Calculated properties

crystal; case; functional; remark; Ga 1s binding energy shift without final-state effects, relative to the Ga average in the defect-free film [eV]; Ga 1s BE shift (initial state only, same atom, defective minus pristine) [eV]
low-density a-InGaZnO4 (ρ = 4.75 g/cm³); "Ga atom (bonded to 4 O; 3.50 Å from the defect) at interstitial H (charge -1; as H on metal; nearest metals Zn at 1.7 Å, In at 2.1 Å, Zn at 2.9 Å, In at 2.9 Å and Ga at 3.3 Å)"; DFT-r2SCAN; "not checked against measurements; a learned potential made the glass; usually not the lowest form at this charge; without the cell's charged background, about 0.2 eV higher per unit of positive charge; with the core hole its sign may differ"; -0.12; -0.12